gaseous TiH(NHMe)3⁺, doublet, rearranged, cation of: hydridotris(methylamido)titanium
functional: ωB97X-D3(BJ)
vibrational zero-point energy: 4.775 eV

TaN (space group P6̄m2), H bound to the Ta vacancy
functional: PBEsol on rescaled r2SCAN geometries
remark: not checked against measurements
log10 of the vacancy concentration per host atom required to trap 50% of the H at 100 °C: -18.1
log10 of the vacancy concentration per host atom required to trap 50% of the H at 400 °C: -10.4
log10 of the vacancy concentration per host atom required to trap 50% of the H at 800 °C: -6.8

bare W(110), reaction MoOCl4 → MoOCl3* + Cl* at a full inhibitor layer of pyridine (bound by pyridine → C5H4N* + ½ H2; 4.7 per nm²), 1.48 nm² cell, gas at 10 Pa
functional: transition-state theory on r2SCAN+rVV10
remark: not checked against measurements; each molecule is taken to wait as the bound ion; the adsorbed precursor is ionized, so this holds only at about one per cell; the inhibitors move aside, over an unknown barrier; with estimated vibrations
log10(forward TOF / s⁻¹) at 400 °C, without the back reaction: 3.8

amorphous In-Ga-Zn oxide (In:Ga:Zn = 10:1:1), O atom (bonded to 3 In; 2.95 Å from the defect) at an O vacancy (charge 0; the missing O was bonded to 3 In; nearest metals In at 1.4 Å, In at 2.1 Å, In at 2.2 Å, In at 3.2 Å and In at 3.6 Å)
functional: r2SCAN meta-GGA
remark: not checked against measurements; a learned potential made the glass; with the core hole its sign may differ
O 1s XPS binding energy shift (initial-state approximation) referenced to the mean of all O sites in the defect-free film: 0.24 eV
initial-state chemical shift of the O 1s XPS binding energy from the same atom's defect-free value: 0.23 eV

asymmetric 21.8° grain boundary (1 -5 3)/(1 -17 5) (Σ21) in bcc Mo
functional: r2SCAN meta-GGA
maximum interstitial hole radius, hole centre to nearest atom centre: 2.19 Å

a-TiO₂, reaction Ti-O + H2 → Ti-H + H-O of one molecule with one Ti-O bond, one typical site with d(Ti–O) = 2.22 Å, CN(attacked Ti) = 6 O, CN(leaving O) = 4 Ti, ∠Ti–O–Ti = 101°, 109° and 141° to this bond
functional: r2SCAN on r2SCAN+rVV10 geometries
remark: not checked against measurements; a learned potential made the glass; the search is unsure in glasses with a metal; includes a lasting rearrangement of the glass
reactant complex energy with respect to the isolated molecule and the empty glass: 0.33 eV

amorphous In-Ga-Zn-O (In:Ga:Zn = 1:1:2), In atom (bonded to 6 O at 2.09 to 2.31 Å), sample 3, generated by quenching, no defect introduced
functional: LAK on r2SCAN geometries
remark: such values missed their lab check, which had only other elements; a learned potential made the glass
¹¹⁵In NMR quadrupolar coupling parameter C_Q: -204 MHz

bare α-Al₂O₃ (0001) substrate, surface Al atom (bonded to 3 O, and to O of the adsorbate; 0.3 Å above the adsorbate-free surface's top heavy atom) beside intact adsorbed EtOH, θ = 0.73 nm⁻²
functional: r2SCAN ΔSCF on r2SCAN+rVV10 geometries
remark: its calibration, in a metal, may not carry over
Al 2p3/2 BE (vs. E_vac of the adsorbate-free surface, one-point calibration to experiment): 78.60 eV

clean TiN (100) facet, reaction [C4H9S]* + HfCl4 → Cl* + [C4H9S]HfCl3 at a full inhibitor layer of butanethiol (bound by BuSH → C4H9S* + ½ H2; 5.6 per nm²), A = 1.78 nm², P = 10 Pa
functional: transition-state theory on optB88-vdW//r2SCAN+rVV10
remark: not checked against measurements; from a constrained structure, not a true saddle; in the adsorbed product the ligand only bridges to the surface; other bonds change too; the reference layer relaxed to a lower form; the top may be a constrained point on the way into the layer; with estimated vibrations
log10(r_net / s⁻¹) per site at 150 °C, competing reactions neglected: -29.5
log10(r_net / s⁻¹) per site at 250 °C, competing reactions neglected: -24.0
log10(r_net / s⁻¹) per site at 350 °C, competing reactions neglected: -20.2

the gas-phase silylation WOCl4 + SiHCl3 → WO(SiCl3)Cl3 + HCl
functional: transition-state theory with Eckart tunneling on r2SCAN-D4//ωB97X-D3(BJ)
remark: not checked against measurements
log10 k at 100 °C (high-pressure limit, k in cm³ molecule⁻¹ s⁻¹): -35.3
log10 k at 200 °C (high-pressure limit, k in cm³ molecule⁻¹ s⁻¹): -31.1
log10 k at 300 °C (high-pressure limit, k in cm³ molecule⁻¹ s⁻¹): -28.2
log10 k at 400 °C (high-pressure limit, k in cm³ molecule⁻¹ s⁻¹): -26.2

gaseous Rh(C15H23Si2)(cod) (C15H23Si2 has SMILES C[Si](C)(C)c1cc([Si](C)(C)C)[c-]2ccccc12), from the crystal with space group P21/c, 4 formula units per primitive cell, hypothetical packing copied from the Co analogue
functional: rev-vdW-DF2
total dipole moment μ_tot: 0.80 D
mean Rh–C bond distance: 2.221 Å

amorphous In-Ga-Zn-O (In:Ga:Zn = 4:2:3), O atom (neighbours Ga at 1.85 Å (which has 4 O), Zn at 1.99 Å (4 O), In at 2.20 Å (5 O), In at 2.54 Å (4 O); 3.18 Å from the defect) at an O vacancy (charge +1; the missing O was bonded to 2 In and 2 Zn; nearest metals In at 1.9 Å, Zn at 2.2 Å, In at 2.3 Å, Zn at 2.6 Å and In at 3.4 Å)
functional: r2SCAN meta-GGA
remark: a learned potential made the glass; this form is never the stable one in HSE06
s-channel spin population in the atom's projector augmented-wave sphere: 0.010 electrons
p contribution to the atom's net spin in its projector augmented-wave (PAW) sphere: 0.072 electrons

free-standing (101) slab of tetragonal (P42/nmc) ZrO₂ with 5 cation layers, atomic oxygen chemisorbed as peroxide, 1 per side in each 45 Å² surface cell, axes of the 3.6 × 3.6 × 5.2 Å cell
functional: one-shot HSE06 on r2SCAN+rVV10 orbitals and geometries
remark: this method missed its lab check; the k-mesh can miss a band edge
depth of the bulk valence band maximum below the average of the two surface vacuum levels: 8.91 eV

LaRu₃Si₂ (space group P6/mmm), at the r2SCAN equilibrium geometry
functional: r2SCAN+SOC
product of bulk resistivity and electron mean free path for current along a, with constant mean free path: 52.9 ×10⁻¹⁶ Ω m²
ρλ along the c axis at constant λ: 20.4 ×10⁻¹⁶ Ω m²
ratio λ/⟨σ⟩ of mean free path to direction-averaged conductivity (constant λ): 34.6 ×10⁻¹⁶ Ω m²

isolated system of one neutral zinc atom and one neutral mercury atom, lowest state found, referenced to the free atoms
functional: scalar-relativistic LDA
remark: not checked against measurements
two-body interaction energy at 0.8 Å separation: 500.5 eV
two-body interaction energy at 0.9 Å separation: 309.0 eV
two-body interaction energy at 1 Å separation: 195.8 eV
two-body interaction energy at 1.1 Å separation: 125.6 eV
two-body interaction energy at 1.2 Å separation: 80.48 eV
two-body interaction energy at 1.3 Å separation: 51.78 eV

gas-phase reaction Ru(C2H5)Cp(CO) + C6H5OH → RuH(OC6H5)(C2H5)Cp(CO), second reactant: a molecular model of a phenolic hydroxyl; surface modeled: an oxidised carbon mask, or a resist
functional: ωB97M-V//ωB97X-D3(BJ)
Eckart tunneling correction factor for the highest transition state at 100 °C: 2.2
Eckart tunneling correction factor for the highest transition state at 200 °C: 1.6
Eckart tunneling correction factor for the highest transition state at 300 °C: 1.4
Eckart tunneling correction factor for the highest transition state at 400 °C: 1.3

4H-SiC (space group P6₃mc), Vac_{Si}–Mg_{Si}, 4H polytype, charge +1, spin 3/2, on the quasi-cubic site of Si and the quasi-cubic site of Si, about C1 symmetry, nucleus: Si with 4 C at 1.86 to 1.88 Å, 1.86 Å from the atom with the most spin
functional: r2SCAN on HSE06 geometries
remark: a state with opposed spins is lower; the ground state is unsure
Voronoi spin population of the atom: 0.010 electrons

free-standing (111) slab of monoclinic (P21/c) HfO₂ with 2 cation layers, no adsorbates
functional: r2SCAN+rVV10
remark: not checked against measurements
diagonal component of the surface stress tensor along the 7.26 Å cell edge (tension positive): 4.75 N/m
diagonal component of the surface stress tensor perpendicular to the 7.26 Å lattice vector (tension taken as positive): 2.82 N/m
abs. shear surface stress (along the 7.26 Å cell axis): 1.26 N/m

gas-phase dissociative ionization e⁻ + B(OiPr) → B⁺ + OiPr + 2 e⁻
functional: PBE0-D3(BJ)//ωB97X-D3(BJ)
remark: not checked against measurements
0 K thermochemical threshold energy: 14.85 eV

rock-salt MgO, Vac_{Mg}, Q = +2, spin-2 state, approximately tetragonal D4h symmetry
functional: r2SCAN on HSE06 geometries
remark: HSE06, which gave the structure, may spread the hole too far
total spin population on the Mg atoms: -0.09 electrons
total spin population on the O atoms: 4.09 electrons

CHCHC adsorbed on Al-terminated Al3Ti(110)
functional: r2SCAN+rVV10//rev-vdW-DF2
remark: the same calculation in rev-vdW-DF2 missed its lab check
formation energy relative to CH₄(g) and H₂(g): 4.10 eV

added Mg atom in a-Ta₄N₅, relaxed from the largest voids, site-averaged
functional: r2SCAN meta-GGA
remark: a learned potential made the glass
atoms-in-molecules (AIM) charge on Mg at the saddle of the easiest diffusion jump: 1.68 e
Bader atomic volume of Mg at the saddle point of the lowest-barrier jump: 5.2 Å^3
Mg magnetic moment at the saddle point of the easiest hop: 0.0 μB
closest-atom distance from Mg at the transition state of the lowest-barrier diffusion hop: 1.99 Å

ZrO⁻ + F dissociation channel of electron attachment to an isolated ZrOF molecule
functional: PBE0-D3(BJ)//ωB97X-D3(BJ)
remark: not checked against measurements
0 K thermochemical threshold energy: 5.14 eV

bare Cu(111) surface, reaction CF3COOH → O2CCF3* + H*, A = 0.88 nm², P = 10 Pa
functional: transition-state theory on r2SCAN+rVV10
remark: this method missed its lab check on sticking probabilities
Arrhenius activation energy of the surface reaction starting from the adsorbed state at 250 °C: 0.33 eV
log10 of the frequency factor for reaction of the adsorbed molecule in s⁻¹ at 250 °C: 13.0
log10 of the rate constant from the adsorbed state in s⁻¹ at 250 °C: 9.8
log kb (base 10, backward reaction, s⁻¹) at 250 °C: 2.8
base-10 logarithm of the reactive sticking coefficient, 250 °C: -2.1

gas-phase reaction Fe(dmae)2 → Fe(dmae) + dmae, dmae: 2-dimethylaminoethoxo
functional: ωB97M(2)//PBE0-D3(BJ)
remark: not checked against measurements; the functionals disagree widely; a ground state's spin is unsure
enthalpy of bond dissociation at 298 K: 462.9 kJ/mol

gas-phase dissociative ionization e⁻ + SbMe2(NHMe) → SbMe(NHMe) + CH3⁺ + 2 e⁻
functional: B2GP-PLYP-D3(BJ)//ωB97X-D3(BJ)
remark: not checked against measurements
0 K thermochemical threshold energy: 12.15 eV

cyclo[BBB](ads) on Ru(101̄5)
functional: rev-vdW-DF2
net QTAIM charge on the adsorbate: -0.27 e
adsorption-induced work function shift Δφ for a surface area of 1.35 nm² per adsorbate: 0.16 eV
highest adsorbate normal-mode frequency (harmonic approximation): 895 cm⁻¹

a-GaZnO (Ga:Zn = 5:1), O atom (bonded to 3 Ga; 3.16 Å from the defect) at an O vacancy (charge 0; the missing O was bonded to 2 Ga and 2 Zn; nearest metals Ga at 1.5 Å, Ga at 1.7 Å, Zn at 2.5 Å, Zn at 2.6 Å and Ga at 3.3 Å)
functional: LAK on r2SCAN geometries
remark: such values missed their lab check; a learned potential made the glass
¹⁷O quadrupolar coupling constant C_Q: 5.02 MHz

the reaction SiH2I2* → SiHI2* + H* on Si-terminated CoSi2(111) precovered with 4.0 (Cp) per nm², 1.49 nm² cell
functional: harmonic transition-state theory on optB88-vdW//rev-vdW-DF2
remark: the same calculation in rev-vdW-DF2 missed its lab check on clean surfaces' barriers
200 °C forward rate constant, log10(k/s⁻¹): 3.3
300 °C forward rate constant, log10(k/s⁻¹): 5.0
400 °C forward rate constant, log10(k/s⁻¹): 6.2
log₁₀ of the reaction probability per gas-surface collision at 300 °C, without blocking by the layer: -5.7

CH3C adsorbed on Sc/Si-terminated ScSi(010) (axes c < a < b)
functional: rev-vdW-DF2
net QTAIM charge on the adsorbate: -1.71 e
adsorption-induced work function shift Δφ for a surface area of 1.16 nm² per adsorbate: 0.01 eV
highest adsorbate normal-mode frequency (harmonic approximation): 2958 cm⁻¹

amorphous Si₃N₄, surface groups: 4.3 NH₂/nm² + 4.3 NH/nm², reaction [C11H19O2]* + Mo(CO)6 → [C11H19O2]Mo(CO)5* + CO at a full inhibitor layer of 2,2,6,6-tetramethyl-3,5-heptanedione (enol) (bound by Hthd + NH2* → C11H19O2* + NH3; 1.7 per nm²), less one molecule per cell,, A = 1.16 nm², P = 10 Pa
functional: transition-state theory on optB88-vdW//r2SCAN+rVV10
remark: not checked against measurements; its edge-sharing tetrahedra may be unusually reactive; one patch of a glass that a learned potential made; the reference layer relaxed to a lower form; the slab has a lower form; with estimated vibrations
log10 of the rate constant from the adsorbed state in s⁻¹ at 250 °C: -3.1

isolated system of one neutral cobalt atom and one neutral bromine atom, best candidate found for the electronic ground state
functional: scalar-relativistic r2SCAN
highest occupied molecular orbital (HOMO) energy at r = 1.2 Å: -5.68 eV
highest occupied molecular orbital (HOMO) energy at r = 1.3 Å: -4.98 eV
highest occupied molecular orbital (HOMO) energy at r = 1.4 Å: -4.52 eV
highest occupied molecular orbital (HOMO) energy at r = 1.5 Å: -4.23 eV
highest occupied molecular orbital (HOMO) energy at r = 1.6 Å: -4.67 eV
highest occupied molecular orbital (HOMO) energy at r = 1.8 Å: -4.66 eV